Formula; Symmetry; Theory; Remark; Result
CsAgS; Cmcm; r2SCAN+rVV10; -; "m*_DOS (electrons) 0.70 mₑ; CB effective density of states at room temperature 1.5e+19 cm⁻³; energy distance from the lowest conduction band to the next 0.08 eV; effective hole mass 1.2 mₑ; effective hole mass for density of states calculations 1.4 mₑ; VB effective density of states at room temperature 4.1e+19 cm⁻³"
YTaO₄; P2₁/c; r2SCAN meta-GGA; -; "band gap pressure coefficient 1.4 meV/GPa; calculated hydrostatic deformation potential of the gap (dE_g/dlnV) -0.21 eV; bulk modulus −V(∂P/∂V) 146 GPa"
MnRhAs2; Pmc21; r2SCAN meta-GGA; metallic, and in good metals electrons carry most of the heat; "Pugh ratio (K/G) 1.64; longitudinal acoustic velocity 4.57 km/s; shear sound velocity 2.65 km/s; average speed of sound 2.94 km/s; Debye temperature 348 K; amorphous limit of the lattice thermal conductivity 0.87 W/m·K"
Na₂Li₃IrO₆; C2/m; r2SCAN meta-GGA; -; Ir local moment 0.80 Bohr magnetons
Ag3TeS; P-1; r2SCAN meta-GGA; -; "S 3p PDOS per atom integrated over occupied states 4.9; sulfur 3p band centre (filled states only, Fermi level at zero) -2.76 eV"
ZrSnSeS₃; Pmn2₁; r2SCAN+rVV10; -; "band gap pressure coefficient -136 meV/GPa; calculated hydrostatic deformation potential of the gap (dE_g/dlnV) 3.44 eV; calculated slope of the minimum direct gap vs. ln(V/V_0) 3.72 eV; bulk modulus −V(∂P/∂V) 25.4 GPa"
Li₂LaIO₆; R-3; r2SCAN meta-GGA; -; energy separation between the two highest valence bands 0.00 eV
Y₃AsP₂; I4/mmm; r2SCAN meta-GGA; -; "unscreened free-carrier plasma energy ħω_p 1.69 eV; ħω of the lowest plasmon 10.94 eV; α_s (opaque sample) 63 %; visible light transmittance of a 10 nm film 41 %; hyperbolic spectral bandwidth Δ(ħω) 0.00 eV; mean interband ε″ (800–2500 nm) 6.0"